First-principles data

compound & case & method & remark & result \\
\hline
amorphous In-Zn oxide (In:Zn = 1:5) & Zn atom (bonded to 3 O; to 4 O without the defect; 3.76 Å from the defect) at an O vacancy holding two H (charge +2; as one H on metal and a hydroxyl; the missing O was bonded to 4 Zn; nearest metals Zn at 1.7 Å, Zn at 2.0 Å, Zn at 2.2 Å, Zn at 2.6 Å and In at 3.1 Å) & LAK on r2SCAN geometries & such values missed their lab check; a learned potential made the glass; includes a lasting rearrangement of the glass & zinc-67 quadrupolar coupling C_Q 50.1 MHz \\
non-crystalline Si₂N₂O with functional groups at areal densities of 1.7 nm⁻² (NH₂), 3.4 nm⁻² (OH) and 3.4 nm⁻² (NH) & etch step (*O)Si(OH)3 + H2O(g) + H2O(g) → *OH + H2O(g) + Si(OH)4(g) (H2O breaking the last Si-O back bond, with a second H2O as the proton's relay; once the site has reacted with 2 H2O), initial coordination shell of the reacting Si: 4 O at 1.62, 1.62, 1.63 and 1.63 Å, scissile bond 1.62 Å, supercell area 1.18 nm² & HSE06-D3(BJ)//r2SCAN+rVV10 & r2SCAN+rVV10 missed its lab check on barriers; a higher saddle may lie on the way; its edge-sharing tetrahedra may be unusually reactive; one patch of a glass that a learned potential made; one site of one small amorphous model; the surface is metastable, as it has a lower form & barrier height ΔE‡ above the adsorbed pre-reaction complex 1.07 eV; relative TS energy (separated reactants = 0) -0.07 eV; reverse activation barrier with respect to the adsorbed final state 0.66 eV; overall activation energy (maximum energy rise from any state to any later state, desorption included) 2.06 eV \\
monoclinic Ga₂O₃ & substitutional nitrogen impurity at the oxygen site adjacent to a substitutional zinc impurity at the gallium site (N_O–Zn_Ga), charge +3, spin 1/2, on the Ga site with 4 O at a mean 1.84 Å and the O site with 3 Ga at a mean 1.91 Å, about Cs symmetry, nucleus: Zn with 3 O at 1.85 to 1.92 Å, part of the defect, 2.35 Å from the atom with the most spin & HSE06 & the isotropic part lacks core polarization & ⁶⁷Zn A-tensor principal value closest to zero -1.50 MHz; intermediate-magnitude principal value of the ⁶⁷Zn hyperfine tensor -8.87 MHz; ⁶⁷Zn HFC tensor eigenvalue of greatest magnitude -10.5 MHz \\
atomic F on the Mo/Si-terminated tetragonal MoSi2(110) surface & F coverage 1.9 atoms/nm², lowest-energy site & RPBE on rescaled rev-vdW-DF2 geometries & the same calculation in rev-vdW-DF2 missed its lab check on pure metals & F adsorption energy relative to gas-phase HF − ½ H₂, negative when exothermic -0.81 eV \\
AlN & substitutional zinc impurity at the aluminum site adjacent to an aluminum vacancy (Zn_Al–V_Al), charge 0, spin 1, about Cs symmetry, nucleus: N with 2 Al at 1.85 Å and 1 Zn at 1.98 Å, 3.51 Å from the atom with the most spin & HSE06 & the ground state is unsure; may be spin-contaminated & p-orbital spin population in the atom's PAW sphere -0.485 electrons \\
AlAs & interstitial hydrogen adjacent to interstitial hydrogen (Hᵢ–Hᵢ), charge 0, nearly D2d symmetry, local vibrational mode: the 2nd highest of 3, mainly a rattling of the whole H2 molecule, 2-fold degenerate & HSE06 at r2SCAN's lattice & - & harmonic vibrational frequency (64-site supercell, single k-point) 731 cm^-1 \\
H-covered Ge(001)-2×1 & reaction GeH3SiH3(g) + H* → SiH3* + GeH4(g) (exchange with a surface group; the molecule's Si atom gives one of its own H atoms to the leaving group, and takes the surface's) at a surface Ge atom, 2.56 nm² cell & r2SCAN+rVV10 & - & lower limit of the transition-state imaginary frequency 314 cm^-1 \\
ferroelectric orthorhombic (Pca2_1) Hf₀.₅Zr₀.₅O₂(001) sandwiched between short-circuited Nb(001) electrodes & 8 cation layers thick, ordered alloy, bcc Nb strained to match the film, abrupt interfaces, single domain, polarization referenced to cubic fluorite & RPBE on r2SCAN+rVV10 geometries & the same calculation in HSE06 missed its lab check & electron barrier height for polarization directed away from the interface 1.22 eV; electron injection barrier at the electrode to which the polarization points 0.94 eV; hole barrier height for polarization directed away from the interface 2.93 eV; p-type SBH (polarization into the interface) 3.21 eV \\